First-principles data

At the r2SCAN+rVV10 level, Hg2S2TeZn in No. 36 shows a formation energy of -0.37 eV per atom. At the r2SCAN+rVV10 level, BCa3O3Sb in No. 194 shows a formation energy of -2.63 eV per atom. At the r2SCAN+rVV10 level, ZnBe3Te4 (zinc beryllium telluride) in No. 121 shows a formation energy of -0.47 eV per atom. According to r2SCAN meta-GGA, CaAl2Se2S2 in Ama2 has a formation energy of -1.51 eV per atom. At the r2SCAN+U level, Sr3Cr2O6 (strontium chromium oxide) in No. 139 shows a formation energy of -2.76 eV per atom. According to r2SCAN meta-GGA, Ca2CdN (calcium cadmium nitride) in No. 63 has a formation energy of -0.73 eV per atom. According to r2SCAN meta-GGA, ThZn3 in P63/mmc has a formation energy of -0.28 eV per atom. According to r2SCAN+U, Ca2Ni3O8 in C2/m has a formation energy of -1.59 eV per atom. According to r2SCAN meta-GGA, MnNi3Ge2 in P21/m has a formation energy of -0.27 eV per atom. According to r2SCAN+rVV10, YInSe3 (yttrium indium selenide) in No. 160 has a formation energy of -1.41 eV per atom. According to r2SCAN meta-GGA, LiBaF3 in Pm-3m has a formation energy of -3.80 eV per atom. According to r2SCAN meta-GGA, the Ta-Zn compound TaZn3 in No. 221 has a formation energy of -0.11 eV per atom. According to r2SCAN meta-GGA, Hf2Zr3In3 in Immm has a formation energy of -0.33 eV per atom. At the HSE06 hybrid DFT level, Sr2ScRuO6 (strontium scandium ruthenium oxide) in No. 12 shows a formation energy of -2.59 eV per atom. At the r2SCAN meta-GGA level, beta-tellurium trioxide shows a formation energy of -0.93 eV per atom. Measurements on it find a formation enthalpy of -348 kJ/mol, or -0.902 eV/atom (298 K). According to r2SCAN meta-GGA, the Co-Ni compound Co13Ni3 in No. 38 has a formation energy of 0.01 eV per atom. At the r2SCAN meta-GGA level, CaPd3O4 (calcium palladium oxide) in No. 223 shows a formation energy of -1.35 eV per atom. According to r2SCAN meta-GGA, Ca3NSb in No. 221 has a formation energy of -1.30 eV per atom. According to r2SCAN+U+rVV10, CaVO2 (calcium vanadium oxide) in No. 166 has a formation energy of -2.73 eV per atom. According to r2SCAN+U, LiVF5·H2O in No. 5 has a formation energy of -2.46 eV per atom. According to r2SCAN meta-GGA, U3Co2Si7 (uranium cobalt silicide) in No. 65 (spin-paired calculation) has a formation energy of -0.38 eV per atom. According to r2SCAN meta-GGA, CMn3Si in No. 166 has a formation energy of -0.09 eV per atom. According to r2SCAN+rVV10, ordered Cd0.75Zn0.25Se in No. 215 has a formation energy of -0.74 eV per atom. According to r2SCAN meta-GGA, chromium monogermanide in No. 198 has a formation energy of 0.06 eV per atom. At the r2SCAN+rVV10 level, AuGaSe2 (gold gallium selenide) in No. 9 shows a formation energy of -0.41 eV per atom. At the r2SCAN meta-GGA level, WSi (tungsten silicide) in No. 129 shows a formation energy of -0.23 eV per atom. According to r2SCAN0, Sr4Bi2O (strontium bismuth oxide) in No. 139 has a formation energy of -1.78 eV per atom. At the r2SCAN+rVV10 level, ZrTaP (zirconium tantalum phosphide) in No. 62 shows a formation energy of -1.15 eV per atom. According to r2SCAN meta-GGA, the Zr-Be compound Zr2Be17 in No. 166 has a formation energy of -0.26 eV per atom. According to DFT (PBEsol), ordered V3Sn0.5Si0.5 in No. 200 has a formation energy of -0.29 eV per atom. At the r2SCAN+rVV10 level, LiO9P3Sr in No. 2 shows a formation energy of -2.68 eV per atom. According to r2SCAN+rVV10, wurtzite mercury sulfide has a formation energy of -0.20 eV per atom. In experiments on HgS (cinnabar, P3121), the formation enthalpy is -13.9 kcal/mol, or -0.301 eV/atom (red form).